Calculated properties

With r²SCAN, we obtain for an O atom (bonded to 2 Ga and 1 Zn; 3.04 Å from the defect) at interstitial H (charge -1; as a hydroxyl; nearest metals Ga at 2.4 Å, Zn at 2.4 Å, Zn at 2.8 Å, Zn at 3.0 Å and Zn at 3.1 Å) in amorphous Ga-Zn-O with Ga:Zn = 1:5 (remark: such values missed their lab check; a learned potential made the glass; metals trap two of the electrons, and in HSE06 such forms are almost never as stable as charge +1; includes a lasting rearrangement of the glass) a ¹⁷O quadrupolar coupling constant C_Q of 4.42 MHz and a η_Q of 0.75.
Calculations on the gas-phase proton-transfer reaction WO₂(OH)Cl + H₂O → WO₂(OH)₂ + HCl with ωB97M-V//ωB97X-D3(BJ) yield an Eckart tunneling correction factor for the highest transition state at 100 °C of 1.5, an Eckart tunneling correction factor for the highest transition state at 200 °C of 1.3, an Eckart tunneling correction factor for the highest transition state at 300 °C of 1.2 and an Eckart tunneling correction factor for the highest transition state at 400 °C of 1.1.
With r2SCAN+rVV10, we obtain for a top Si atom (originally bonded to 4 O) carrying 1 acac (the surface has 1 H on its O atoms) on amorphous SiO2 with 1.4 free OH per nm² (1.45 nm² cell) (remark: another Si also takes a fifth neighbour, which the equation doesn't show; one patch of a glass that a learned potential made; the site is in a strained three-membered ring; the surface is metastable, as it has a lower form) an outward displacement of the Si atom of -0.09 Å.
Calculations on one impact of a neutral 25 eV Ar atom on free sheet of graphene (incident along the normal, aimed at a point 0.1 Å from the middle of the widest gap between the top atoms, on a line that passes 1.32 Å from C at the top and 1.36 Å from C at the top, slab at 0 K, depths below the host's highest atom, negative above it) with r2SCAN molecular dynamics (remark: one trajectory, not a mean) yield an instantaneous projectile kinetic energy (t = 1.2 fs) of 25.02 eV, an instantaneous projectile kinetic energy (t = 7.1 fs) of 24.55 eV, an instantaneous projectile kinetic energy (t = 13.2 fs) of 21.21 eV, an instantaneous projectile kinetic energy (t = 20.4 fs) of 9.59 eV, an instantaneous projectile kinetic energy (t = 22.3 fs) of 6.49 eV and an instantaneous projectile kinetic energy (t = 48 fs) of 1.47 eV.
Calculations on a Fe_{Sn} center in rutile O₂Sn (net spin 3 μB at charge +1 and 4 μB at charge 0) with DD-r2SCAN yield a ΔQ (+1/0) of 1.39 amu^½ Å and a largest atomic displacement between the +1 and 0 charge states of 0.13 Å.
Calculations on an O atom (bonded to 4 Ga; 2.61 Å from the defect) at an O vacancy holding one H (charge -1; as H on metal; the missing O was bonded to 3 Ga; nearest metals Ga at 1.4 Å, Ga at 1.5 Å, Ga at 2.6 Å, Ga at 2.8 Å and Ga at 3.4 Å) in a-Ga₂O₃ with HSE06 on r2SCAN geometries (remark: such values missed their lab check; a learned potential made the glass; the structure isn't a minimum in HSE06; metals trap two of the electrons) yield a ¹⁷O quadrupolar coupling constant C_Q of 3.04 MHz.
Calculations on the first intermediate in the aqueous cleavage of the Si-O bond of Si(OH)2-O in the ring Si(OH)2O(SiH2O)4 (a cluster model of SiO2) by H3PO4 with H3O⁺ (3 further explicit waters, etchant at 1 mol/L, its parts already together, associative path; at this point: adduct) with B3LYP-D4/C-PCM yield a length of the Si–O bond to the leaving group of 1.771 Å.
With r2SCAN-D4/SMD//B3LYP-D4 with 12 explicit outer waters, we obtain for the aqueous complexation reaction [Cr(H₂O)₆]3+ + C₂H₇NO = [Cr(C₂H₈NO)(OH)(H₂O)₄]3+ + H₂O (ligand, in any protonation state: ethanolamine) (remark: the same calculation in ωB97M-V/SMD missed its lab check; the method's mean absolute error on like measurements is 2.9 log units) a log10 of the complex formation constant at 25 °C of 2.9.